{"formula": "NbNS", "sg": "Immm", "xc": "HSE", "computed band gap [eV]": 0.00}
{"formula": "Sc2SnSe2S2", "sg": "Cm", "xc": "HSE", "computed band gap [eV]": 0.86}
{"formula": "Ga3SbN3As", "sg": "P3m1", "case": "lattice parameters set to Ga3AlN3As values", "xc": "HSE", "computed band gap [eV]": 0.00}
{"formula": "ZrSi2C3", "sg": "Imm2", "xc": "HSE", "computed band gap [eV]": 1.11}